Crystal, Space group, Method, net magnetic moment μ [μB/atom]
tetragonal ZnBeGe₂Sb₄, I4̄2m, HSEsol, 0.00
hexagonal ZnIr₃, P6₃/mmc, r2SCAN, 0.00